Calculated properties

[r²SCAN+U] nickel chromite [R3̄m] (remark: the magnetic order is undecided): net magnetic moment μ = 0.00 μB/atom [experiment: NiCr2O4 (spinel): saturation moment per atom 0.0471 μB (4.2 K, at 10 kOe)]
[r²SCAN+rVV10] LiCuCdGeSe₂S₂ [Pmn2₁]: net magnetic moment μ = 0.00 μB/atom
[DFT-r2SCAN] Cs₄Nb₄Mo₃O₁₄ [P6̄]: net magnetic moment μ = 0.00 μB/atom
[r²SCAN+rVV10] Zn₅Se₄F₂ [I4₁/amd]: net magnetic moment μ = 0.00 μB/atom
[DFT-r2SCAN] V₁₄Ge₇C₈ [P6̄m2]: net magnetic moment μ = 0.00 μB/atom
[DFT-PBEsol] NpZr₂C₂N [P4/nmm] (remark: the magnetic order is undecided): net magnetic moment μ = 0.00 μB/atom
[DFT-r2SCAN] MoSn₁₆Ge₁₅Si₃₁As [P1]: net magnetic moment μ = 0.00 μB/atom
[DFT-r2SCAN] Ca₂NiAu [Pmmn]: net magnetic moment μ = 0.00 μB/atom
[r²SCAN+rVV10] thorium ditelluride [P3̄m1]: net magnetic moment μ = 0.00 μB/atom
[DFT-r2SCAN] CaMg2F6 [P-31m]: net magnetic moment μ = 0.00 μB/atom
[r²SCAN+rVV10] La2Zr2O7 [Fd-3m]: net magnetic moment μ = 0.00 μB/atom
[DFT-r2SCAN] Ba₃(O₂)₄ [C2/m]: net magnetic moment μ = 0.00 μB/atom
[r²SCAN+rVV10] AuGa₂AlAs₂Te₂ [P4̄m2]: net magnetic moment μ = 0.00 μB/atom
[r²SCAN+rVV10] Bi2BeTaVO9 [Cm]: net magnetic moment μ = 0.00 μB/atom
[DFT-r2SCAN] Pb₁₂Ti₁₀NbTcO₃₆ [Fmm2]: net magnetic moment μ = 0.00 μB/atom
[r²SCAN+rVV10] LaSiTe₃ [R3̄]: net magnetic moment μ = 0.00 μB/atom